compound  case  theory  remark  harmonic O-H stretch wavenumber [cm-1]  O-H bond length [Å]  Bader charge of H [e]
H interstitial in low-density amorphous InGaZnO4 (5.53 g/cm³)  charge +1 (hydroxyl), O–Zn bond lengths 2.03 and 2.06 Å, O–In 2.47 Å, H to next O 2.88 Å  r²SCAN  a learned potential made the glass; this method's wavenumbers just missed their lab check  3730  0.968  0.57